Computed values

According to DD-PBE0 on HSE06 geometries, an interstitial ruthenium atom (Ru_i) in alpha-aluminum oxide (R-3c, No. 167) (charge +1, spin 1/2, about Ci symmetry, nucleus: O with 4 Al at 1.85 to 1.99 Å, 4.69 Å from the atom with the most spin, mean of 2 alike) has an isotropic ¹⁷O hyperfine constant A_iso of -4.08 MHz, a ¹⁷O anisotropic hfi parameter (A∥ − a)/2 of -0.55 MHz, an eQV_zz/h at the ¹⁷O nucleus of 2.30 MHz and a Voronoi spin population of the atom of 0.003 electrons.

According to r2SCAN on HSE06 geometries, a defect pair of an interstitial copper atom and a strontium-for-hafnium substitution (Cu_i–Sr_Hf) in baddeleyite-type hafnia (charge +2, spin 1/2, about C1 symmetry, nucleus: O with 2 Hf at 2.04 to 2.08 Å, 1 O at 2.09 Å and 1 Sr at 2.37 Å, with the most spin) (remark: in a test radical the isotropic part was over 25% off the all-electron value) has an isotropic ¹⁷O hyperfine constant A_iso of -80.4 MHz and a ¹⁷O anisotropic hfi parameter (A∥ − a)/2 of -89.0 MHz.

According to PBEsol on HSE06 geometries, a rhodium-for-zirconium substitution (Rh_Zr) in monoclinic zirconium dioxide (P21/c, No. 14) (charge +1, spin 1, about C1 symmetry, nucleus: O with 1 Rh at 1.91 Å and 2 Zr at 2.13 to 2.14 Å, 1.91 Å from the atom with the most spin, mean of 2 alike) has an isotropic ¹⁷O hyperfine constant A_iso of -3.83 MHz, a ¹⁷O anisotropic hfi parameter (A∥ − a)/2 of -8.82 MHz, an eQV_zz/h at the ¹⁷O nucleus of -5.72 MHz and a Voronoi spin population of the atom of 0.107 electrons.

At the r2SCAN on HSE06 geometries level, a defect pair of a tantalum-for-hafnium substitution and a magnesium-for-hafnium substitution (Ta_Hf–Mg_Hf) in ordered Hf0.5Zr0.5O2 (Pc, No. 7) (polar orthorhombic phase, Hf and Zr in alternate (001) planes, charge -2, spin 1/2, about C1 symmetry, nucleus: O with 1 Ta at 2.12 Å, 2 Zr at 2.15 to 2.23 Å and 1 Hf at 2.25 Å, 2.12 Å from the atom with the most spin) (remark: in a test radical the isotropic part was over 25% off the all-electron value) shows an isotropic ¹⁷O hyperfine constant A_iso of -2.48 MHz and a ¹⁷O anisotropic hfi parameter (A∥ − a)/2 of -3.24 MHz.

According to PBEsol on HSE06 geometries, a defect pair of an interstitial potassium atom and a zirconium-for-silicon substitution (K_i–Zr_Si) in α-quartz silica (P3221, No. 154) (charge 0, spin 1/2, about C1 symmetry, nucleus: O with 1 Si at 1.58 Å, 1 Zr at 2.02 Å and 1 K at 2.58 Å, 2.02 Å from the atom with the most spin) (remark: this charge is never the stable one) has an isotropic ¹⁷O hyperfine constant A_iso of -15.5 MHz, a ¹⁷O anisotropic hfi parameter (A∥ − a)/2 of -1.56 MHz, an eQV_zz/h at the ¹⁷O nucleus of -2.98 MHz and a Voronoi spin population of the atom of 0.043 electrons.

According to hybrid DFT (HSE06), Be on Ga's site next to Mg on Ga's site in β-Ga2O3 (C2/m) (charge -1, spin 1/2, on the Ga site with 4 O at a mean 1.84 Å and the Ga site with 6 O at a mean 2.00 Å, about C1 symmetry, nucleus: O with 1 Be at 1.73 Å, 1 Ga at 1.91 Å and 1 Mg at 2.17 Å, with the most spin) has an isotropic ¹⁷O hyperfine constant A_iso of -56.6 MHz, a ¹⁷O anisotropic hfi parameter (A∥ − a)/2 of -127 MHz, an eQV_zz/h at the ¹⁷O nucleus of -12.6 MHz, an electric field gradient asymmetry parameter of 0.37, a Voronoi spin population of the atom of 0.833 electrons and a l = 0 projected spin population in the atom's PAW sphere of 0.013 electrons.

According to DD-PBE0 on HSE06 geometries, a defect pair of a titanium-for-magnesium substitution and an aluminum-for-magnesium substitution (Ti_Mg–Al_Mg) in rocksalt magnesium oxide (charge +1, spin 1, about C2v symmetry, nucleus: O with 1 Al at 1.96 Å, 4 Mg at 2.08 to 2.30 Å and 1 Ti at 2.16 Å, 2.16 Å from the atom with the most spin, mean of 2 alike) has an isotropic ¹⁷O hyperfine constant A_iso of 1.43 MHz, a ¹⁷O anisotropic hfi parameter (A∥ − a)/2 of 1.00 MHz, an eQV_zz/h at the ¹⁷O nucleus of -1.38 MHz and a Voronoi spin population of the atom of 0.038 electrons.